Within r²SCAN, Ba1 In1 O3 (Pm-3m, No. 221) is found to have an elastic constant (C11) of 220 GPa, an elastic constant (C12) of 66.5 GPa and an elastic constant (C44) of 32.2 GPa.
F6 Si1 Tl2 (Fm-3m, No. 225) was studied in r²SCAN, where its electrons per atom (filled shells, Tl 6s) equals 1.9, its band centre from the valence band top (filled shells, Tl 6s) equals -1.31 eV, its electrons per atom (filled shells, Tl 6p) equals 0.4, its band centre from the valence band top (filled shells, Tl 6p) equals -3.06 eV, its electrons per atom (filled shells, Si 3p) equals 0.7 and its band centre from the valence band top (filled shells, Si 3p) equals -4.98 eV.
Sc2Ni2Si (Immm) was studied in r²SCAN, where its energy of formation equals -0.72 eV per atom.
Within r²SCAN, Fe2 Ga4 Hf3 (C2/m, No. 12) is found to have a mean Bader charge (Hf) of 1.37 e, a mean Bader charge (Fe) of -0.43 e and a mean Bader charge (Ga) of -0.82 e.